Simulation summary

When SnCdCu2SeS3 (Cm) is calculated with r2SCAN with spin–orbit coupling, the spin-orbit-induced spin splitting in the valence band is 5 meV, the CB spin splitting is 5 meV and the SOC-induced spin-splitting parameter α (conduction band) is 0.55 eV Å.